Simulation summary

* bare monoclinic HfO$_{2}$($\bar{1}$11), reaction GaMe3 → GaMe2* + Me* (dissociative adsorption), 1.31 nm² surface cell: HSE06-D3(BJ)//r2SCAN+rVV10 (remark: the saddle may be that of another motion) computed gap of the thin slab with its surface states (at the transition state) 4.46 eV
* H-terminated Si(111) (one H per surface Si atom), etch step (*Si)SiBr3 + HF(g) → *SiH + SiBr3F(g) (HF breaking the last Si-Si back bond), 1.15 nm² supercell: r2SCAN+rVV10 (remark: its k-points omit Γ, so the gap may be too wide) computed gap of the thin slab with its surface states (before the step) 1.43 eV, computed gap of the thin slab with its surface states (after the step, with any gaseous product gone) 1.43 eV
* β-Si$_{3}$N$_{4}$(0001) with surface group densities of 6.0 nm⁻² for NH$_{2}$ and 6.0 nm⁻² for NH, etch step (*N)2(*NH)Si(OH) + H2O(g) + H2O(g) → (*N)(*NH)Si(OH)2 + *NH + H2O(g) (H2O breaking the Si-N back bond (to *N), with a second H2O as the proton's relay), 1.50 nm² supercell: HSE06-D3(BJ)//r2SCAN+rVV10 computed gap of the thin slab with its surface states (before the step) 4.39 eV, highest occupied level of the slab (before the step, relative to vacuum) -5.08 eV, lowest unoccupied level of the slab (before the step, relative to vacuum) -0.69 eV, computed gap of the thin slab with its surface states (after the step, with any gaseous product gone) 4.12 eV, highest occupied level of the slab (after the step, with any gaseous product gone, relative to vacuum) -4.86 eV, lowest unoccupied level of the slab (after the step, with any gaseous product gone, relative to vacuum) -0.74 eV
* Si$_{0.5}$Ge$_{0.5}$(100)-(2×1):F (one F per dimer atom), etch step (*Ge)(*Si)(*SiF)GeF + F2(g) → (*Ge)(*SiF)GeF2 + *SiF (F2 breaking the Ge-Si back bond), at the Ge initially bonded to F (1.75 Å), Si (2.40 Å), Si (2.47 Å) and Ge (2.44 Å), breaking its 2.40 Å bond, 1.22 nm² cell: HSE06-D3(BJ)//r2SCAN+rVV10 (remark: its k-points omit Γ, so the gap may be too wide; one random arrangement of the alloy) computed gap of the thin slab with its surface states (before the step) 1.82 eV, highest occupied level of the slab (before the step, relative to vacuum) -7.38 eV, lowest unoccupied level of the slab (before the step, relative to vacuum) -5.55 eV, computed gap of the thin slab with its surface states (after the step, with any gaseous product gone) 1.97 eV, highest occupied level of the slab (after the step, with any gaseous product gone, relative to vacuum) -7.58 eV, lowest unoccupied level of the slab (after the step, with any gaseous product gone, relative to vacuum) -5.62 eV
* α-cristobalite SiO$_{2}$(101) with a surface NH$_{2}$ density of 4.9 nm⁻², etch step (*O)3Si(NH2) + HCl(g) → (*O)2SiCl(NH2) + *OH (HCl breaking the Si-O back bond), 1.63 nm² supercell: HSE06-D3(BJ)//r2SCAN+rVV10 (remark: the surface is metastable, as it has a lower form) computed gap of the thin slab with its surface states (before the step) 6.06 eV, highest occupied level of the slab (before the step, relative to vacuum) -6.70 eV, lowest unoccupied level of the slab (before the step, relative to vacuum) -0.63 eV, computed gap of the thin slab with its surface states (at the transition state) 6.06 eV, computed gap of the thin slab with its surface states (with the products adsorbed) 5.91 eV
* H-terminated Ge(111) (one H per surface Ge atom), etch step F2(g) → F (on a further Ge) + F (on the site's own Ge), with the surface's Ge-Ge and Ge-Ge (the named bond) parted, and Ge-H formed (the first reaction of F2 near the Ge-Ge back bond of (*Ge)3GeH), 1.25 nm² supercell: r2SCAN+rVV10 (remark: its k-points omit Γ, so the gap may be too wide) computed gap of the thin slab with its surface states (before the step) 1.48 eV, computed gap of the thin slab with its surface states (with the products adsorbed) 0.94 eV